crystal  symmetry  case  functional  remark  result
hcp Al  P63/mmc  +4.5% shear strain between [1-100] and [11-20]  LDA  without LO-TO splitting  highest Γ-point phonon frequency 312 1/cm
LaYSc<sub>2</sub>O<sub>6</sub>  #121  -  MACE-MPA-0 (machine-learned potential)  -  lowest zone-center optical phonon frequency (negative if imaginary) -210.2 1/cm